{"formula": "(101)-oriented alpha-cristobalite SiO₂ with a silanol number of 4.9 OH/nm2 (all single silanols)", "case": "reaction O-SiH3* + iPrOH → O-SiH2(OiPr)* + H2 (co-reactant's ligand exchange; following O-H* + SiH3(NiPr2) → O-SiH3* + HNiPr2; the grafted Si is bonded to one O of the surface), slab area 1.63 nm² per cell", "xc": "transition-state theory on r2SCAN+rVV10", "remark": "this method missed its lab check on barriers; a higher saddle may lie on the way", "log10 of the rate constant (s⁻¹) for reaction from the adsorbed state at 300 °C": 1.1, "log10 of the rate constant (s⁻¹) for reaction from the adsorbed state at 400 °C": 2.6}